HSE06 run on wurtzite GaN in P63mc, Na substitutional on Ga (Na_Ga) finished: distance from the Na atom to its nearest neighbour, N (charge +1) = 2.20 Å, displacement of the Na atom from the lattice site (charge +1) = 0.02 Å, distance from the Na atom to its nearest neighbour, N (charge 0) = 2.20 Å, displacement of the Na atom from the lattice site (charge 0) = 0.06 Å, distance from the Na atom to its nearest neighbour, N (charge -1) = 2.18 Å, displacement of the Na atom from the lattice site (charge -1) = 0.03 Å
harmonic transition-state theory on r2SCAN+rVV10//rev-vdW-DF2 run on the reaction SiBr* → Br* + Si* on Si-terminated hexagonal MoSi2(10-11) (remark: the same calculation in rev-vdW-DF2 missed its lab check on barriers) finished: log10 of the forward rate constant in s⁻¹ (200 °C) = 5.4, log10 of the forward rate constant in s⁻¹ (300 °C) = 6.6, log10 of the forward rate constant in s⁻¹ (400 °C) = 7.5
transition-state theory on ωB97M-V//r2SCAN+rVV10 run on amorphous Si2N2O slab bearing NH2 (1.7 nm⁻²), OH (3.4 nm⁻²) and NH (3.4 nm⁻²), reaction Ru(tmm)(CO)3 → RuC7H6O3* (in which the surface's Si-N bond parts; Ru(tmm)(CO)3 = tricarbonyl(trimethylenemethane)ruthenium), 1.18 nm² cell, gas at 10 Pa (remark: r2SCAN+rVV10 missed its lab check on sticking probabilities; its edge-sharing tetrahedra may be unusually reactive; one patch of a glass that a learned potential made; the slab has a lower form; with estimated vibrations) finished: log10 of the net rate per site in s⁻¹, ignoring competing reactions (150 °C) = -20.8, log10 of the net rate per site in s⁻¹, ignoring competing reactions (250 °C) = -17.0, log10 of the net rate per site in s⁻¹, ignoring competing reactions (350 °C) = -14.3, log10 of the net rate per site in s⁻¹, ignoring competing reactions (450 °C) = -12.4
transition-state theory on r2SCAN+rVV10 run on isolated H2O molecule on unsupported graphene with a V6 pore (one hexagon removed) terminated by 6 H atoms, one per edge atom (remark: not checked against measurements; rough, by a factor of ten or more; no tunnelling) finished: log10 of the rate of crossing the barrier through the sheet in s⁻¹ (per opening, from the gas at 1 bar, 25 °C) = -12.6, log10 of the prefactor for crossing the barrier through the sheet in s⁻¹ (per opening, from the gas at 1 bar, 25 °C) = 3.3, log10 of the rate of crossing the barrier through the sheet in s⁻¹ (per opening, from the gas at 1 bar, 400 °C) = -2.9, log10 of the prefactor for crossing the barrier through the sheet in s⁻¹ (per opening, from the gas at 1 bar, 400 °C) = 4.2
r2SCAN+rVV10 run on a-As2Se3, reaction As-As + H2O → As-OH + H-As of one molecule with one As-As bond, at one 2.52 Å bond picked for a low transition state, with the attacked As bonded to 2 Se and 1 As, and the leaving As to 2 Se and 1 As at angles of 86° and 96° to the bond, in the product (remark: a learned potential made the glass; other bonds change too) finished: distance from the attacked As to the leaving As = 3.17 Å, distance from the attacked As to the molecule's O = 1.83 Å, distance from the molecule's O to the transferred H = 4.57 Å, distance from the leaving As to the transferred H = 1.53 Å
ωB97M-V/SMD//B3LYP-D4 run on HF attack on an YCl2(H2O)-OY(OH)2(H2O) cluster representing Y2O3 with Y–O bond rupture in aqueous medium, 3 further explicit waters, etchant at 1 mol/L, a path on which the metal first binds the new group (remark: this method missed its lab check; includes the metal's uptake of water; the metal may hold too few waters; forms with a further bridge, which can be much lower, were left out) finished: electronic energy of the reactant complex relative to the separated reactants = -193.4 kJ/mol, electronic energy of the first transition state relative to the separated reactants (Y-F forms) = -180.3 kJ/mol, electronic energy of the first intermediate relative to the separated reactants (with the bond whole and a new group other than water on the metal) = -212.3 kJ/mol, electronic energy of the second transition state relative to the separated reactants (2 H transfers) = -161.2 kJ/mol, electronic energy of the second intermediate relative to the separated reactants (with the bond whole and a new group other than water on the metal) = -177.6 kJ/mol, electronic energy of the third transition state relative to the separated reactants (Y-O breaks) = -166.2 kJ/mol
rev-vdW-DF2 run on BH2 on Mo(110) finished: shortest bond from adsorbate B to surface Mo = 2.15 Å, shortest bond from adsorbate H to surface Mo = 2.09 Å, B-H bond length within the adsorbate = 1.25 Å
r2SCAN with HSE06 band edges run on zinc-blende GaP, Ti in an interstitial position (Ti_i) (remark: a lower state may be missing; less sure for a partly filled d or f shell; a charge may not be stable; an unsure finite-size correction) finished: transition level above valence band (+3/+2) = 0.23 eV, transition level below conduction band (+3/+2) = 2.03 eV